Crystal & Symmetry & Method & Remark & Result \\
\hline
Pd$_9$Ni$_2$S & P4/mmm, tetragonal & HSE & doubtful & net magnetization 0.45 μB per atom \\
SrNi4O8 & R-3m & GGA-PBEsol & - & atomic volume 12.5 Å³/atom \\